At the transition-state theory on HSE06-D3(BJ)//r2SCAN+rVV10 level, the reaction O-H* + GeH4 → O-GeH3* + H2 (first ligand exchange) on α-cristobalite SiO2(101) with 4.9 single silanols per nm² (1.63 nm² cell) (remark: r2SCAN+rVV10 missed its lab check on barriers) shows a log10 of the rate of crossing the barrier in s⁻¹ (from the gas at 1 Torr, per free site, 100 °C) of -20.4, a log10 of the rate of crossing the barrier in s⁻¹ (from the gas at 1 Torr, per free site, 200 °C) of -15.5, a log10 of the rate of crossing the barrier in s⁻¹ (from the gas at 1 Torr, per free site, 300 °C) of -12.3, a log10 of the rate of crossing the barrier in s⁻¹ (from the gas at 1 Torr, per free site, 400 °C) of -10.0, a log10 of the rate constant of crossing the barrier in s⁻¹ (from the adsorbed state, 100 °C) of -14.2 and a log10 of the rate constant of crossing the barrier in s⁻¹ (from the adsorbed state, 200 °C) of -8.7.